{"compound": "an O vacancy with added F near the interface of amorphous ZrO2 on amorphous Al2O3", "system": "5.2 Å into the amorphous Al2O3 from interface 1", "method": "HSE06", "remark": "one site in one model; a nearby site is lower; a lower state of another sort isn't counted; a lower structure may be missing; not checked against measurements", "Eb(F) referenced to F interstitial 5.5 Å inside a-Al2O3, bound > 0, EF = EV of a-ZrO2 [eV]": 5.50, "binding energy versus interstitial F 5.5 Å into amorphous Al2O3, positive if bound, EF at the center of the a-ZrO2 band gap [eV]": 3.87}